{"compound": "Ge2Si", "space_group": "P3m1", "system": "-2% uniaxial strain along [11-20]", "method": "r2SCAN", "mean transverse strain [%]": 0.328}
{"compound": "Ti2Nb2VN5", "space_group": "R3m", "system": "+1.5% biaxial strain in the (0001) plane", "method": "LDA", "volume [Å³/atom]": 9.6}